First-principles data

Compound & Space group & observed & Theory & Result \\
\hline
FeY$_{6}$Te$_{2}$ & P$\bar{6}$2m & - & DFT (PBEsol) & volume per atom 25.5 Å³ per atom \\
KCuSe & P63/mmc & - & hybrid DFT (HSE06) & calculated minimum direct band gap 1.39 eV \\
Ti3RhIr2Bi3 & Imm2 & - & hybrid DFT (HSE06) & calculated minimum direct band gap 1.54 eV \\
TcTiO$_{4}$ & P2$_{1}$/c & - & r2SCAN+U & current spin polarization along the optimal direction 0.0 %; maximum altermagnetic splitting ΔE$_{max}$ 0.00 eV; mean altermagnetic band splitting 0.000 eV; altermagnetic (AM) stabilisation energy ΔE = min(E$_{non}$-AM) − min(E$_{AM}$) -9.9 meV per magnetic atom \\
SbSeI & R$\bar{3}$m & SbSeI (Pnma): density 5.8 g/cm³ (single crystal) & rev-vdW-DF2 & crystal density 5.54 g/cm3; formation energy with respect to competing phases 25 meV/atom \\
EuCO$_{3}$ & R$\bar{3}$c & - & r2SCAN+rVV10 & magnetization M 1.40 μB per atom \\
Sn$_{2}$BaS$_{4}$ & C2 & - & DFT (r2SCAN) & volume per atom 28.7 Å³ per atom \\
Os$_{2}$Cs$_{2}$O$_{9}$ & P1 & - & DFT (r2SCAN) & crystal density 5.17 g/cm3; formation energy with respect to competing phases -13 meV/atom; cohesive energy 4.66 eV/atom \\